tetragonal BiOBr | SCAN | cell length a 3.920 Å | unit-cell parameter c 8.456 Å; vs expt.: a = 3.915, c = 8.076 Å (tetragonal)